4H-SiC, vacancy-assisted diffusion of substitutional As on Si sites, path: the lowest for long-range travel, charge +1 by GGA-PBEsol (remark: a change of spin could lower the barrier; a rival form or path lies close; not checked against measurements) → activation volume for migration (positive when the barrier increases with pressure) 9.5 Å^3, strain derivative of the migration barrier for biaxial strain in the (001) plane (tensile positive) -97 meV/%, lower limit over orientations of the slope of hopping barrier versus tensile strain, uniaxial loading along [100] -123 meV/%, upper limit over orientations of the slope of hopping barrier versus tensile strain, uniaxial loading along [100] 131 meV/%
α-cristobalite SiO₂(101) with surface densities of 2.4 × 10^14 cm⁻² OSiMe3 and 2.4 × 10^14 cm⁻² OH, etch step (*O)Si(CH3)3 + FNO(g) → (*O)SiF(CH3)2 + CH3(NO)(g) (FNO replacing CH3), 1.63 nm² supercell by r2SCAN+rVV10 (remark: this method missed its lab check on barriers; a lower path may exist; a structure isn't fully relaxed) → barrier for the reverse step, starting from the adsorbed products 3.30 eV
amorphous In-Zn-O with In:Zn = 1:5, Zn atom (neighbours O at 1.96, 2.00 and 2.01 Å; H at 1.70 Å; nearest metal Zn at 2.87 Å; 1.7 Å from the defect) at an O vacancy holding one H (charge +1; as H on metal; the missing O was bonded to 1 In and 4 Zn; nearest metals Zn at 1.8 Å, Zn at 2.2 Å, In at 2.2 Å, Zn at 2.6 Å and Zn at 2.7 Å) by r2SCAN ΔSCF (remark: not checked against measurements; a learned potential made the glass; without the cell's charged background, about 0.2 eV higher per unit of positive charge) → core-electron binding energy shift ΔCEBE of Zn 2p from the Zn mean in the defect-free film 0.28 eV
the reaction SiH4* → SiH3* + H* on Si-terminated TiSi(210) (axes b < c < a) by harmonic transition-state theory on optB88-vdW//rev-vdW-DF2 (remark: the same calculation in rev-vdW-DF2 missed its lab check on barriers) → lg(k_fwd/s⁻¹) at 200 °C 10.9, lg(k_fwd/s⁻¹) at 300 °C 11.4, lg(k_fwd/s⁻¹) at 400 °C 11.7, log10 kb (s⁻¹ per site, unit coverages) at 300 °C 10.9, log10 of the reactive sticking probability at 300 °C 0.0
homogeneous gas reaction GaF₃ + SiH₂ → Ga(SiH₂F)F₂ (bond insertion) by ωB97X-D3(BJ) → Ga–F distance in the product (broken bond) 3.27 Å, MBO(Ga···F) for the cleaved bond in the product 0.00, interatomic distance R(Ga-Si) of the newly created bond in the product 2.39 Å, product Mayer bond order for the newly created Ga–Si bond 0.94, interatomic distance R(Si-F) of the newly created bond in the product 1.60 Å, product Mayer bond order for the newly created Si–F bond 1.09
orthorhombic CaIrIn₄ [No. 51], crystal structure from r²SCAN, cell edges b, c, a in order of increasing length by r2SCAN + Boltzmann transport with a constant mean free path (remark: this method missed its lab check) → apparent charge-carrier density from the modulus of the mean Hall constant at 295 K 0.937 ×10²² cm⁻³, Hall mobility at 295 K normalized to a 1 nm mean free path 2.22 cm² V⁻¹ s⁻¹
amorphous HfO₂ surface with an OH density of 6.7 nm⁻², tetrakis(tert-butoxo)hafnium adsorbed on a full inhibitor layer of butylphosphonic acid (bound by BuPO3H2 + OH* → PC4H10O3* + H2O; 3.3 per nm²), less one molecule per cell,, surface cell area 1.19 nm² by r2SCAN+rVV10 (remark: not checked against measurements; crowded by its periodic images; one patch of a glass that a learned potential made) → non-dissociative adsorption energy (negative if bound) -1.27 eV
hydroxylated α-Al2O3(0001), with 15.3 bridging OH per nm², reaction O-H* + O-SiCl3* → (O)2SiCl2* + HCl (later ligand exchange; following O-H* + SiCl4 → O-SiCl3* + HCl; the grafted Si is bonded to one O of the surface), 1.37 nm² cell by rev-vdW-DF2//r2SCAN+rVV10 (remark: r2SCAN+rVV10 missed its lab check on barriers) → ΔE‡ 0.58 eV, ΔE‡_rev (adsorbed products) 0.28 eV, maximum uphill energy along the full pathway through desorption, from any state to any later one 0.80 eV
the reaction CH3C(CH2)N* → CH2C(CH2)N* + H* on Al-terminated θ-CuAl2(001) by harmonic transition-state theory on rev-vdW-DF2 (remark: this method missed its lab check on barriers; the surface itself rearranges) → lg(k_fwd/s⁻¹) at 200 °C 2.2, lg(k_fwd/s⁻¹) at 300 °C 4.0, lg(k_fwd/s⁻¹) at 400 °C 5.3, log10 kb (s⁻¹ per site, unit coverages) at 300 °C 2.5
Y on the Hf sublattice at the 180° domain boundary on (010) in polar orthorhombic Hf₀.₅Zr₀.₅O₂ (Pca2_1, No. 29), with the tetragonal pattern kept and the polar layers in register, cations ordered in planes that alternate along c, at -2% biaxial strain across the polar axis, charge -1, defect at (0, 0, 0) of the non-polar parent's cell, one defect per 53 Å² of wall, wall moving with oxygen staying in its cation tetrahedron by r2SCAN on r2SCAN+rVV10 geometries (remark: not checked against measurements; the periodic cell distorts the wall's potential step; a lower state, in which the wall leaves or distant rows reverse, isn't counted; corrected for a drift in the clean cell's energy; uncorrected for its images' field, which can attract the wall) → ΔE‡ of the domain-wall step through the defect, easier direction 0.086 eV, activation energy of the single wall step that crosses the defect, taken in the harder direction 0.327 eV
unpassivated Si(100) reconstructed into asymmetric dimers with p(2×2) periodicity, band of the antisymmetric deformation of CH3 bonded to Si (mixed with the umbrella of CH3 bonded to N; 6 modes per cell) at the reacting site after the step SiMe3(NMe2) → SiMe3* + NMe2*, 1.2 nm² surface cell by rev-vdW-DF2 (remark: not checked against measurements; the product may have lower forms) → infrared intensity I⊥ (per cell, field perpendicular to the surface plane) 3.6 km/mol
elementary step CHNH* + * → CNH* + H* on Mo₃Si(110) with Si termination by r2SCAN+rVV10//rev-vdW-DF2 (remark: the same calculation in rev-vdW-DF2 missed its lab check) → reaction barrier measured from the adsorbed reactant 1.20 eV
cleavage reaction N₂H₄(a) → 2 NH₂(a) on the NH-covered Ir(111) facet (7.8 NH per square nanometre), supercell area of 1.03 nm² by harmonic transition-state theory on rev-vdW-DF2 (remark: this method missed its lab check on clean surfaces' barriers; the barrier may be too high, as the path starts above the reactants' lowest state; the layer rearranges into a higher form than its reference, and a lower one may exist) → log10 kb (s⁻¹ per site, unit coverages) at 300 °C 0.1
polar orthorhombic (Pca21) ZrO2 with La on 6.25% of the cation sites and compensating vacancies on 1.56% of the O sites, (001) film at +2% biaxial strain, one quasi-random Zr30La2O63 cell by r2SCAN+rVV10 → effective coordination number of lanthanum 6.6, average bond distance of La to its bonded neighbors 2.411 Å, effective coordination number of zirconium 6.4, average bond distance of Zr to its bonded neighbors 2.152 Å, effective coordination number of oxygen 3.2, average bond distance of O to its bonded neighbors 2.158 Å
Mo(110) with 0.9 Cl per nm² on its terrace, etch step *MoOCl2 + *Cl → MoOCl3(g) (the Mo is an adatom, and takes Cl from the terrace), 1.12 nm² cell by r2SCAN+rVV10 (remark: the open-shell product is less sure) → zero-point correction to the reaction energy to the separated products -0.01 eV
shorted PbTiO₃ FeCAP (P4mm phase, (001) orientation) with RuO₂-terminated SrRuO₃(001) on both sides, 25 cation layers, PbO-terminated, cubic perovskite SrRuO₃ strained to match the film, abrupt interfaces, single domain by r2SCAN+rVV10 (remark: not checked against measurements; carriers spilled into the film in r2SCAN+rVV10, so barriers and fields reflect a pinned band edge, not the interface) → out-of-plane polarisation P⊥ (film-centre structure, zero field) 77.6 μC/cm2, electric flux density at the center of the film 75.9 μC/cm2
Cu at the coincidence boundary between Ru (0001) and 3C-SiC (111) terminated by Si, on the most loosely packed Ru site, 0.76 nm²/solute, 4:3 matched surface cells, rotated 30°, SiC strained by 1.4%/1.4% by r2SCAN meta-GGA (remark: not checked against measurements; an idealized interface, with no sites tried inside the SiC) → impurity segregation energy with respect to the substitutional position in bulk Ru (negative = attractive) -0.55 eV
gas-phase reaction YMeCl2 → YCl2 + Me by r2SCAN-D4//PBE0-D3(BJ) (remark: not checked against measurements) → BDE at 298 K 264.3 kJ mol⁻¹
α-SnO [P4/nmm], Hf on Sn's site by r2SCAN+rVV10 with HSE06 band edges (remark: a further charge may be stable; this method missed its lab check) → highest stable defect charge state 1 e, lowest stable net charge 0.00 e
fragmentation of surface-bound MoO₂(NH)Br₂ into surface-bound MoO₂Br₂ and NH on the (001) face of beta-Mo₂N terminated by molybdenum and nitrogen by harmonic transition-state theory on optB88-vdW//rev-vdW-DF2 (remark: the same calculation in rev-vdW-DF2 missed its lab check on barriers) → lg(k_fwd/s⁻¹) at 200 °C -0.2, lg(k_fwd/s⁻¹) at 300 °C 2.2, lg(k_fwd/s⁻¹) at 400 °C 3.8, log10 kb (s⁻¹ per site, unit coverages) at 300 °C -8.9
zinc-blende-type AlN alloyed with Gd at a cation fraction of 16.7%, zero pressure, one Al₄₀Gd₈N₄₈ SQS by r2SCAN+rVV10 (remark: not checked against measurements) → a-axis length 4.519 Å
the gas-phase addition MoO2Cl2 + HCHO → Mo(HCOO)(OH)Cl2 by transition-state theory with Eckart tunneling on PBE0-D3(BJ)//ωB97X-D3(BJ) (remark: not checked against measurements; needs a change of spin, so may be far slower; may be far slower at low pressure) → log10 of the high-pressure-limit rate constant (cm³ molecule⁻¹ s⁻¹) for the singlet pathway at 100 °C -39.6, log10 of the high-pressure-limit rate constant (cm³ molecule⁻¹ s⁻¹) for the singlet pathway at 200 °C -34.9, log10 of the high-pressure-limit rate constant (cm³ molecule⁻¹ s⁻¹) for the singlet pathway at 300 °C -31.6, log10 of the high-pressure-limit rate constant (cm³ molecule⁻¹ s⁻¹) for the singlet pathway at 400 °C -29.2
InGaZnO₄ in the amorphous phase, O atom (neighbours Ga at 2.03 Å (which has 5 O), Zn at 2.06 Å (4 O), In at 2.09 Å (5 O), In at 2.32 Å (6 O); 2.78 Å from the defect) at an O vacancy holding one H (charge +1; as H on metal; the missing O was bonded to 1 In, 1 Ga and 2 Zn; nearest metals Ga at 1.9 Å, In at 2.3 Å, Zn at 2.6 Å, Zn at 3.1 Å and In at 3.6 Å) by LAK ΔSCF on r2SCAN geometries (remark: not checked against measurements; a learned potential made the glass; includes a lasting rearrangement of the glass; without the cell's charged background, about 0.2 eV higher per unit of positive charge) → core-electron binding energy shift ΔCEBE of O 1s from the O mean in the defect-free film 0.08 eV
TiN(111) having a complete layer of O at the next N positions with H on one O in three, as against amorphous SiO₂ with 4.1 OH/nm², initial uptake of MoO2Br2 with no inhibitor, precursor partial pressure 10 Pa by transition-state theory on optB88-vdW//r2SCAN+rVV10 (no better than guessing on published processes) (remark: r2SCAN+rVV10 missed its lab check on sticking probabilities; first steps on ideal surfaces, not a film's selectivity; one patch of a glass that a learned potential made; the limits are for a further step that takes 1 s or no time; the slab has a lower form; this approach missed its lab check on selectivity; uptake on oxidised TiN may be too low) → lower bound on log10 of the oxidized TiN:SiO₂ uptake-rate ratio at 250 °C 0.1, lower bound on log10 of the oxidized TiN:SiO₂ uptake-rate ratio at 400 °C 0.1, lower bound on log10 of the oxidized TiN:SiO₂ uptake-rate ratio at 550 °C 0.1, upper limit of log10 of the uptake rate on oxidised TiN over that on SiO₂ at 250 °C 5.2, upper limit of log10 of the uptake rate on oxidised TiN over that on SiO₂ at 400 °C 5.1, upper limit of log10 of the uptake rate on oxidised TiN over that on SiO₂ at 550 °C 5.1